Calculated properties

Task: estimate the r2SCAN+rVV10//rev-vdW-DF2 result for the elementary step *AlF + *H → *Al + *HF over Rh(111) (remark: the same calculation in rev-vdW-DF2 missed its lab check; only an estimate, as no saddle converged; the slab's lower magnetic state isn't used; the top lies below the separated reactants or products).
Answer: energy barrier measured from the isolated adsorbed reactants 2.47 eV